Calculated properties

gaseous NEtMe2, name: ethyldimethylamine by G0W0@ωB97X-D3(BJ)//ωB97X-D3(BJ) (remark: not checked against measurements) → ionization energy of occupied level 11, counted from the highest, degenerate levels grouped 21.4 eV, ionization energy of occupied level 12, counted from the highest, degenerate levels grouped 22.9 eV, ionization energy of occupied level 13, counted from the highest, degenerate levels grouped 24.1 eV, ionization energy of occupied level 14, counted from the highest, degenerate levels grouped 28.5 eV